DFT results

At the HSE06 with spin–orbit coupling level, electron carriers in orthorhombic SnAg$_{2}$BaSe$_{4}$ [I222, #23] shows a (S²σ/τ)_max at T = 300 K subject to abs(S) ≥ 100 μV/K of 2.2 ×10¹⁰ W/(m K² s) and a (S²σ/τ)_max at T = 600 K subject to abs(S) ≥ 100 μV/K of 7.8 ×10¹⁰ W/(m K² s). At the r²SCAN with spin–orbit coupling level, hole transport in orthorhombic VBaO$_{3}$Cl [Pnma, #62] shows a highest power factor normalised by the relaxation time at 300 K of 11 ×10¹⁰ W/(m K² s), a highest power factor normalised by the relaxation time at 600 K of 12 ×10¹⁰ W/(m K² s) and a highest power factor normalised by the relaxation time at 900 K of 11 ×10¹⁰ W/(m K² s).